Computed values

Task: estimate the DFT (LDA) result for ordered ZnSe0.25Te0.5S0.25 (space group #8) (remark: doubtful: it includes the strain energy of another functional's geometry).
Answer: energy of mixing from Zn4SeTe3 and Zn4SeS3 in the Cm structure 32.52 meV/atom